DFT results

PET-OMAD-S (machine-learned potential) predicts that Sc2AgAuAl2 (No. 143) (remark: doubtful) has an energy of mixing from ScAuAl and ScAgAl in the P-62c structure of 1.614 meV/atom.